Computed values

Within DFT (r2SCAN), the (010) surface of CrCo5 (Amm2) (3.7 Å film) is found to have a density of states within about 0.2 eV of the Fermi energy of 1.078 states/eV per atom, a near-E_F spin polarization of -38.50 % and a maximum site-projected spin moment of 2.115 μ_B.

The (101) surface plane of tetragonal Ba2TmCu3O6 (No. 123) (t_film = 7.3 Å) was studied in DFT (PBEsol), where its density of states within about 0.2 eV of the Fermi energy equals 0.715 states/eV per atom, its near-E_F spin polarization equals -80.55 % and its maximum site-projected spin moment equals 1.706 μ_B.